Computed values

When single Ti adatom on a freestanding 1T-HfS₂ monolayer is calculated with HSE06 (remark: such sites, shapes and spins missed their lab check), the height of the Ti atom above the outermost atomic plane (q = -2) is 0.82 Å and the Bader net charge on titanium in charge state -2 is 1.18 e.
We ran HSE06 on free-standing GaSe monolayer with an Ti adatom (remark: the same atoms are lower as another defect; such sites, shapes and spins missed their lab check) and found that its height of the Ti atom above the outermost atomic plane (q = +1) is 1.41 Å, its Bader net charge on titanium in charge state +1 is 1.02 e, its μ_spin, net, at charge 0 is 0.0 μB, its shortest Ti–Se interatomic distance at charge 0 is 2.32 Å, its Bader net charge on titanium in charge state 0 is 1.33 e and its μ_spin, net, at charge -1 is 1 μB.
When an adatom of Ti on free-standing monolayer 1T-ZrS2 is calculated with HSE06 (remark: such sites, shapes and spins missed their lab check), the height of the Ti atom above the outermost atomic plane (q = -2) is 0.81 Å and the Bader net charge on titanium in charge state -2 is 1.24 e.
We ran HSE06 on an adatom of Ti on the S face on free-standing monolayer MoSSe (Janus 2H) (remark: such sites, shapes and spins missed their lab check) and found that its height of the Ti atom above the outermost atomic plane (q = +1) is 1.50 Å, its Bader net charge on titanium in charge state +1 is 1.30 e, its μ_spin, net, at charge 0 is 0.0 μB, its shortest Ti–S interatomic distance at charge 0 is 2.12 Å and its Bader net charge on titanium in charge state 0 is 1.47 e.